Formula; Symmetry; System; Method; Remark; Result
Mo3Al intermetallic; Pm-3n; Au diffusing by the vacancy mechanism, substitutional on the Mo site, paired with V_Mo; optB86b-vdW on r2SCAN geometries; not checked against measurements; solute-vacancy binding energy (positive if they attract) 1.40 eV
H_i point defect near the interface of a-La2O3 on a-SiO2; -; charge-dependent bonding (+1: 1 La + 1 O, -1: 3 La), 1.6 Å within a-La2O3 from interface 1; TASK; "one site in one model; the H stays a proton, with its electrons on the stack's own atoms; not converged with the cell's size; its depth differs with its charge; the same calculation in HSE06 missed its lab check"; effective correlation energy U (charge 0) -3.49 eV
amorphous indium zinc oxide with an atomic In:Zn ratio of 5:1; -; "O atom (bonded to 3 In and 1 Zn; 2.53 Å from the defect) at interstitial H (charge -1; as H on metal; nearest metals In at 1.9 Å, In at 2.0 Å, Zn at 2.7 Å, In at 2.9 Å and In at 3.5 Å)"; LAK on r2SCAN geometries; "such values missed their lab check; a learned potential made the glass; usually not the lowest form at this charge; includes a lasting rearrangement of the glass"; quadrupole coupling C_Q of ¹⁷O -1.96 MHz
HfB2; P6/mmm; Sn migration by the vacancy mechanism, on Hf's site, paired with a vacancy of Hf; PBEsol on r2SCAN geometries; "not checked against measurements; may not be converged with the cell's size"; solute-vacancy binding energy (positive if they attract) 0.57 eV